DFT results

Calculations on As on C's site next to interstitial C in C (space group Fd-3m) (charge 0, spin 1/2, about Cs symmetry, nucleus: C with 4 C at 1.50 to 1.56 Å, 2.17 Å from the atom with the most spin, mean of 2 alike) with DFT-HSE06 (remark: its atoms moved far from the named sites) yield a carbon-13 contact hyperfine coupling of 43.4 MHz, a dipolar part of the ¹³C hyperfine interaction, (A∥ − A_iso)/2 of 3.92 MHz, a net spin within the atom's Voronoi cell of 0.034 electrons, a site-projected net spin of s character (PAW sphere) of 0.006 electrons and a PAW-sphere p spin population of the atom of 0.016 electrons.